Computed values

Boltzmann equation in r2SCAN, with Mg's mass set to 65.4 run on magnesium tungsten nitride Mg3WN4 (Pmn21), temperature: 300, mass of: Mg, mass: 65.4 finished: mean lattice thermal conductivity at 300 K by the Boltzmann equation in r2SCAN, with one element's mass changed = 37.11 W/(m K), lattice thermal conductivity in its best direction at 300 K by the Boltzmann equation in r2SCAN, with one element's mass changed = 41.61 W/(m K), lattice thermal conductivity in its worst direction at 300 K by the Boltzmann equation in r2SCAN, with one element's mass changed = 31.19 W/(m K), ratio of the best direction's lattice thermal conductivity to the worst's at 300 K by the Boltzmann equation in r2SCAN, with one element's mass changed = 1.33, mean lattice thermal conductivity with one isotope of each element at 300 K by the Boltzmann equation in r2SCAN, with one element's mass changed = 40.78 W/(m K), mean width of the phonons, as a share of their frequency, at 300 K by the Boltzmann equation in r2SCAN, with one element's mass changed = 0.69 %
Boltzmann equation in r2SCAN, with Na's mass set to 2 run on NaTa3O8 (Ibam), temperature: 300, mass of: Na, mass: 2.0 finished: mean lattice thermal conductivity at 300 K by the Boltzmann equation in r2SCAN, with one element's mass changed = 3.64 W/(m K), lattice thermal conductivity in its best direction at 300 K by the Boltzmann equation in r2SCAN, with one element's mass changed = 4.99 W/(m K), lattice thermal conductivity in its worst direction at 300 K by the Boltzmann equation in r2SCAN, with one element's mass changed = 2.56 W/(m K), ratio of the best direction's lattice thermal conductivity to the worst's at 300 K by the Boltzmann equation in r2SCAN, with one element's mass changed = 1.95, mean lattice thermal conductivity with one isotope of each element at 300 K by the Boltzmann equation in r2SCAN, with one element's mass changed = 3.64 W/(m K), mean width of the phonons, as a share of their frequency, at 300 K by the Boltzmann equation in r2SCAN, with one element's mass changed = 3.56 %
Boltzmann equation in r2SCAN, with Mg's mass set to 200.6 run on MgBe2Te3 (Cc), temperature: 300, mass of: Mg, mass: 200.6 finished: mean lattice thermal conductivity at 300 K by the Boltzmann equation in r2SCAN, with one element's mass changed = 6.24 W/(m K), lattice thermal conductivity in its best direction at 300 K by the Boltzmann equation in r2SCAN, with one element's mass changed = 6.47 W/(m K), lattice thermal conductivity in its worst direction at 300 K by the Boltzmann equation in r2SCAN, with one element's mass changed = 5.97 W/(m K), ratio of the best direction's lattice thermal conductivity to the worst's at 300 K by the Boltzmann equation in r2SCAN, with one element's mass changed = 1.09, mean lattice thermal conductivity with one isotope of each element at 300 K by the Boltzmann equation in r2SCAN, with one element's mass changed = 6.55 W/(m K), mean width of the phonons, as a share of their frequency, at 300 K by the Boltzmann equation in r2SCAN, with one element's mass changed = 0.75 %
Boltzmann equation in r2SCAN, with Bi's mass set to 90 run on Nd3BiO4Cl4 (Pmm2), temperature: 300, mass of: Bi, mass: 90.0 finished: mean lattice thermal conductivity at 300 K by the Boltzmann equation in r2SCAN, with one element's mass changed = 4.21 W/(m K), lattice thermal conductivity in its best direction at 300 K by the Boltzmann equation in r2SCAN, with one element's mass changed = 6.23 W/(m K), lattice thermal conductivity in its worst direction at 300 K by the Boltzmann equation in r2SCAN, with one element's mass changed = 1.35 W/(m K), ratio of the best direction's lattice thermal conductivity to the worst's at 300 K by the Boltzmann equation in r2SCAN, with one element's mass changed = 4.60, mean lattice thermal conductivity with one isotope of each element at 300 K by the Boltzmann equation in r2SCAN, with one element's mass changed = 4.26 W/(m K), mean width of the phonons, as a share of their frequency, at 300 K by the Boltzmann equation in r2SCAN, with one element's mass changed = 1.76 %
Boltzmann equation in r2SCAN+rVV10, with Zn's mass set to 112.4 run on Zn4TeS3 (R3m), temperature: 300, grain: 20, mass of: Zn, mass: 112.4 finished: mean lattice thermal conductivity at 300 K by the Boltzmann equation in r2SCAN, with one element's mass changed = 11.08 W/(m K), lattice thermal conductivity in its best direction at 300 K by the Boltzmann equation in r2SCAN, with one element's mass changed = 11.85 W/(m K), lattice thermal conductivity in its worst direction at 300 K by the Boltzmann equation in r2SCAN, with one element's mass changed = 9.54 W/(m K), ratio of the best direction's lattice thermal conductivity to the worst's at 300 K by the Boltzmann equation in r2SCAN, with one element's mass changed = 1.24, mean lattice thermal conductivity with one isotope of each element at 300 K by the Boltzmann equation in r2SCAN, with one element's mass changed = 11.73 W/(m K), mean width of the phonons, as a share of their frequency, at 300 K by the Boltzmann equation in r2SCAN, with one element's mass changed = 1.00 %
Boltzmann equation in r2SCAN+rVV10, with Mg's mass set to 55.8 run on magnesium aluminum sulfide MgAl2S4 (P-3m1), temperature: 300, mass of: Mg, mass: 55.8 finished: mean lattice thermal conductivity at 300 K by the Boltzmann equation in r2SCAN, with one element's mass changed = 15.13 W/(m K), lattice thermal conductivity in its best direction at 300 K by the Boltzmann equation in r2SCAN, with one element's mass changed = 21.14 W/(m K), lattice thermal conductivity in its worst direction at 300 K by the Boltzmann equation in r2SCAN, with one element's mass changed = 3.11 W/(m K), ratio of the best direction's lattice thermal conductivity to the worst's at 300 K by the Boltzmann equation in r2SCAN, with one element's mass changed = 6.79, mean lattice thermal conductivity with one isotope of each element at 300 K by the Boltzmann equation in r2SCAN, with one element's mass changed = 15.38 W/(m K), mean width of the phonons, as a share of their frequency, at 300 K by the Boltzmann equation in r2SCAN, with one element's mass changed = 1.13 %
Boltzmann equation in r2SCAN, with Sr's mass set to 40.1 run on SrCd3O4 (Imm2), temperature: 300, mass of: Sr, mass: 40.1 finished: mean lattice thermal conductivity at 300 K by the Boltzmann equation in r2SCAN, with one element's mass changed = 4.94 W/(m K), lattice thermal conductivity in its best direction at 300 K by the Boltzmann equation in r2SCAN, with one element's mass changed = 7.76 W/(m K), lattice thermal conductivity in its worst direction at 300 K by the Boltzmann equation in r2SCAN, with one element's mass changed = 3.19 W/(m K), ratio of the best direction's lattice thermal conductivity to the worst's at 300 K by the Boltzmann equation in r2SCAN, with one element's mass changed = 2.44, mean lattice thermal conductivity with one isotope of each element at 300 K by the Boltzmann equation in r2SCAN, with one element's mass changed = 4.97 W/(m K), mean width of the phonons, as a share of their frequency, at 300 K by the Boltzmann equation in r2SCAN, with one element's mass changed = 6.13 %
Boltzmann equation in r2SCAN, with Si's mass set to 116.2 run on chalcopyrite MgSiAs2, temperature: 300, mass of: Si, mass: 116.2 finished: mean lattice thermal conductivity at 300 K by the Boltzmann equation in r2SCAN, with one element's mass changed = 15.09 W/(m K), lattice thermal conductivity in its best direction at 300 K by the Boltzmann equation in r2SCAN, with one element's mass changed = 16.01 W/(m K), lattice thermal conductivity in its worst direction at 300 K by the Boltzmann equation in r2SCAN, with one element's mass changed = 14.63 W/(m K), ratio of the best direction's lattice thermal conductivity to the worst's at 300 K by the Boltzmann equation in r2SCAN, with one element's mass changed = 1.09, mean lattice thermal conductivity with one isotope of each element at 300 K by the Boltzmann equation in r2SCAN, with one element's mass changed = 15.32 W/(m K), mean width of the phonons, as a share of their frequency, at 300 K by the Boltzmann equation in r2SCAN, with one element's mass changed = 0.60 %
Boltzmann equation in r2SCAN+rVV10, with Th's mass set to 91.2 run on Th2N2S (P-3m1), temperature: 300, mass of: Th, mass: 91.2 finished: mean lattice thermal conductivity at 300 K by the Boltzmann equation in r2SCAN, with one element's mass changed = 19.28 W/(m K), lattice thermal conductivity in its best direction at 300 K by the Boltzmann equation in r2SCAN, with one element's mass changed = 23.09 W/(m K), lattice thermal conductivity in its worst direction at 300 K by the Boltzmann equation in r2SCAN, with one element's mass changed = 11.66 W/(m K), ratio of the best direction's lattice thermal conductivity to the worst's at 300 K by the Boltzmann equation in r2SCAN, with one element's mass changed = 1.98, mean lattice thermal conductivity with one isotope of each element at 300 K by the Boltzmann equation in r2SCAN, with one element's mass changed = 19.37 W/(m K), mean width of the phonons, as a share of their frequency, at 300 K by the Boltzmann equation in r2SCAN, with one element's mass changed = 0.99 %
Boltzmann equation in r2SCAN+rVV10, with Mg's mass set to 87.6 run on magnesium aluminum sulfide Mg2Al2S5 (P-3m1), temperature: 300, mass of: Mg, mass: 87.6 finished: mean lattice thermal conductivity at 300 K by the Boltzmann equation in r2SCAN, with one element's mass changed = 7.68 W/(m K), lattice thermal conductivity in its best direction at 300 K by the Boltzmann equation in r2SCAN, with one element's mass changed = 10.86 W/(m K), lattice thermal conductivity in its worst direction at 300 K by the Boltzmann equation in r2SCAN, with one element's mass changed = 1.33 W/(m K), ratio of the best direction's lattice thermal conductivity to the worst's at 300 K by the Boltzmann equation in r2SCAN, with one element's mass changed = 8.19, mean lattice thermal conductivity with one isotope of each element at 300 K by the Boltzmann equation in r2SCAN, with one element's mass changed = 7.83 W/(m K), mean width of the phonons, as a share of their frequency, at 300 K by the Boltzmann equation in r2SCAN, with one element's mass changed = 1.74 %
Boltzmann equation in r2SCAN, with Hg's mass set to 112.4 run on mercury cadmium telluride HgCd4Te5 (R3m), temperature: 300, mass of: Hg, mass: 112.4 finished: mean lattice thermal conductivity at 300 K by the Boltzmann equation in r2SCAN, with one element's mass changed = 2.14 W/(m K), lattice thermal conductivity in its best direction at 300 K by the Boltzmann equation in r2SCAN, with one element's mass changed = 2.15 W/(m K), lattice thermal conductivity in its worst direction at 300 K by the Boltzmann equation in r2SCAN, with one element's mass changed = 2.13 W/(m K), ratio of the best direction's lattice thermal conductivity to the worst's at 300 K by the Boltzmann equation in r2SCAN, with one element's mass changed = 1.01, mean lattice thermal conductivity with one isotope of each element at 300 K by the Boltzmann equation in r2SCAN, with one element's mass changed = 2.16 W/(m K), mean width of the phonons, as a share of their frequency, at 300 K by the Boltzmann equation in r2SCAN, with one element's mass changed = 4.67 %
Boltzmann equation in r2SCAN+rVV10, with Se's mass set to 28 run on Si2Se (Cmcm), temperature: 300, mass of: Se, mass: 28.0 (remark: without scattering by electrons) finished: mean lattice thermal conductivity at 300 K by the Boltzmann equation in r2SCAN, with one element's mass changed = 29.79 W/(m K), lattice thermal conductivity in its best direction at 300 K by the Boltzmann equation in r2SCAN, with one element's mass changed = 46.88 W/(m K), lattice thermal conductivity in its worst direction at 300 K by the Boltzmann equation in r2SCAN, with one element's mass changed = 2.91 W/(m K), ratio of the best direction's lattice thermal conductivity to the worst's at 300 K by the Boltzmann equation in r2SCAN, with one element's mass changed = 16.09, mean lattice thermal conductivity with one isotope of each element at 300 K by the Boltzmann equation in r2SCAN, with one element's mass changed = 31.66 W/(m K), lattice thermal conductivity along a at 300 K by the Boltzmann equation in r2SCAN, with one element's mass changed = 39.58 W/(m K)
Boltzmann equation in r2SCAN+rVV10, with Ge's mass set to 118.7 run on ZrGeO3 (R-3), temperature: 300, mass of: Ge, mass: 118.7 finished: mean lattice thermal conductivity at 300 K by the Boltzmann equation in r2SCAN, with one element's mass changed = 5.92 W/(m K), mean lattice thermal conductivity with one isotope of each element at 300 K by the Boltzmann equation in r2SCAN, with one element's mass changed = 5.99 W/(m K), mean width of the phonons, as a share of their frequency, at 300 K by the Boltzmann equation in r2SCAN, with one element's mass changed = 3.30 %, share of the lattice thermal conductivity that is tunnelling between modes at 300 K by the Boltzmann equation in r2SCAN, with one element's mass changed = 4.88 %, share of the heat-carrying phonons' scattering that is by four-phonon collisions at 300 K by the Boltzmann equation in r2SCAN, with one element's mass changed = 5.7 %, free path beyond which half of the heat is carried at 300 K by the Boltzmann equation in r2SCAN, with one element's mass changed = 64.0 nm
Boltzmann equation in r2SCAN, with H's mass set to 19 run on YHS (P-6m2), temperature: 300, mass of: H, mass: 19.0 finished: mean lattice thermal conductivity at 300 K by the Boltzmann equation in r2SCAN, with one element's mass changed = 16.91 W/(m K), lattice thermal conductivity in its best direction at 300 K by the Boltzmann equation in r2SCAN, with one element's mass changed = 18.82 W/(m K), lattice thermal conductivity in its worst direction at 300 K by the Boltzmann equation in r2SCAN, with one element's mass changed = 13.09 W/(m K), ratio of the best direction's lattice thermal conductivity to the worst's at 300 K by the Boltzmann equation in r2SCAN, with one element's mass changed = 1.44, mean lattice thermal conductivity with one isotope of each element at 300 K by the Boltzmann equation in r2SCAN, with one element's mass changed = 17.23 W/(m K), mean width of the phonons, as a share of their frequency, at 300 K by the Boltzmann equation in r2SCAN, with one element's mass changed = 0.50 %
Boltzmann equation in r2SCAN, with La's mass set to 30 run on La2SiP (Cmcm), temperature: 300, mass of: La, mass: 30.0 (remark: without scattering by electrons; metallic, and in good metals electrons carry most of the heat; the lattice part leaves out scattering by electrons, so may be too high) finished: mean lattice thermal conductivity at 300 K by the Boltzmann equation in r2SCAN, with one element's mass changed = 18.03 W/(m K), lattice thermal conductivity in its best direction at 300 K by the Boltzmann equation in r2SCAN, with one element's mass changed = 24.29 W/(m K), lattice thermal conductivity in its worst direction at 300 K by the Boltzmann equation in r2SCAN, with one element's mass changed = 6.03 W/(m K), ratio of the best direction's lattice thermal conductivity to the worst's at 300 K by the Boltzmann equation in r2SCAN, with one element's mass changed = 4.03, mean lattice thermal conductivity with one isotope of each element at 300 K by the Boltzmann equation in r2SCAN, with one element's mass changed = 18.16 W/(m K), lattice thermal conductivity along a at 300 K by the Boltzmann equation in r2SCAN, with one element's mass changed = 24.29 W/(m K)
Boltzmann equation in r2SCAN, with Sb's mass set to 180.9 run on BaSb2O6 (P-31m), temperature: 300, mass of: Sb, mass: 180.9 finished: mean lattice thermal conductivity at 300 K by the Boltzmann equation in r2SCAN, with one element's mass changed = 7.64 W/(m K), lattice thermal conductivity in its best direction at 300 K by the Boltzmann equation in r2SCAN, with one element's mass changed = 9.46 W/(m K), lattice thermal conductivity in its worst direction at 300 K by the Boltzmann equation in r2SCAN, with one element's mass changed = 4.00 W/(m K), ratio of the best direction's lattice thermal conductivity to the worst's at 300 K by the Boltzmann equation in r2SCAN, with one element's mass changed = 2.36, mean lattice thermal conductivity with one isotope of each element at 300 K by the Boltzmann equation in r2SCAN, with one element's mass changed = 7.70 W/(m K), mean width of the phonons, as a share of their frequency, at 300 K by the Boltzmann equation in r2SCAN, with one element's mass changed = 0.88 %